Calculated properties

With DFT (r2SCAN), we obtain for Y2Si3Ge3 (C2/m) (2 + 2 superlattice) an average distance from Ge to its 2 nearest neighbors of 2.555 Å and an average distance from Si to its 2 nearest neighbors of 2.467 Å.